First-principles data

crystal	system	functional	remark	Ge-O distance at the transition state (a bond that the reaction forms) [Å]	Ge-H distance at the transition state (a bond that the reaction forms) [Å]	O-H distance at the transition state (a bond that the reaction breaks) [Å]	Ge-Ge distance at the transition state (a bond that the reaction breaks) [Å]	lower bound on the transition state's imaginary frequency [cm-1]
(2×1)-reconstructed Si$_{0.5}$Ge$_{0.5}$(100) surface with each dimer atom terminated by one hydrogen atom	etch step (*Ge)2(*SiH)Ge(OH) + H2O(g) → (*Ge)(*SiH)Ge(OH)2 + *GeH (H2O breaking the Ge-Ge back bond), in-plane cell area of 1.22 nm²	r2SCAN+rVV10	one random arrangement of the alloy	1.93	1.82	1.20	3.42	755